2H-SnS$_2$, Sn-site Bi (Bi$_{Sn}$), under -2.4% of biaxial strain in the (0001) plane, 1 in 9 by PBE+D3(BJ) → lattice constant a 3.579 Å, c-axis lattice parameter 5.927 Å, average bond length at the dopant site (6 nearest neighbors) 2.679 Å, ΔV$_{atom}$/V$_{atom}$ 0.473 %
AlGaN2 (P-4m2), (100) surface, 14.1 Å film by DFT-PBEsol → valence band maximum below the vacuum level 5.72 eV